{"formula": "B5SbAs4", "sg": "R3m", "case": "(11-20) surface plane, 3.4-Å-thick slab", "xc": "HSE06", "calculated minimum direct energy gap [eV]": 2.170}
{"formula": "MgCdSSe", "sg": "P3m1", "case": "(11-20) surface plane, 8.3-Å-thick slab", "xc": "HSE06", "calculated minimum direct energy gap [eV]": 3.265}
{"formula": "Ba2CaS3", "sg": "Immm", "case": "(001) surface plane, 13.0-Å-thick slab", "xc": "GW (G0W0@r²SCAN)", "calculated minimum direct energy gap [eV]": 3.915}
{"formula": "SrZrSe3", "sg": "Pnma", "case": "(010) surface plane, 7.9-Å-thick slab", "xc": "LDA", "calculated minimum direct energy gap [eV]": 1.336}
{"formula": "HgZn2SSe2", "sg": "Imm2", "case": "(010) surface, 4.0 Å film", "xc": "HISS", "calculated minimum direct energy gap [eV]": 2.793}
{"formula": "HfZrSSe3", "sg": "Cm", "case": "2D form, N = 3 layers", "xc": "r²SCAN+rVV10", "calculated minimum direct energy gap [eV]": 0.820}
{"formula": "MgLaNO", "sg": "Pca2_1", "case": "(100) surface plane, 5.7-Å-thick slab", "xc": "r2SCAN", "calculated minimum direct energy gap [eV]": 1.943}
{"formula": "FePSe", "sg": "P2_1/c", "case": "(001) surface plane, 10.6-Å-thick slab", "xc": "HSE06", "calculated minimum direct energy gap [eV]": 1.114}
{"formula": "KScSe2", "case": "(11-20) film, about 14 Å thick (on the ordered crystal's own axes), with Ag for the outermost K", "xc": "PBEsol", "calculated minimum direct energy gap [eV]": 1.325}
{"formula": "SrMoO4", "sg": "P21/c", "case": "(001) surface, 7.0 Å film", "xc": "HSE06", "calculated minimum direct energy gap [eV]": 5.617}
{"formula": "Ba4PBiO", "sg": "I4mm", "xc": "HSE06", "calculated minimum direct energy gap [eV]": 1.152, "hole effective mass (harmonic mean over directions) [mₑ]": 0.316}
{"formula": "CdSiP2 chalcopyrite", "case": "(110) surface plane, 10.0-Å-thick slab", "expt.": "bulk CdSiP2 (chalcopyrite, I-42d): smallest direct gap = 2.65 eV (293 K, thermoreflectance)", "xc": "HSE06", "calculated minimum direct energy gap [eV]": 1.755}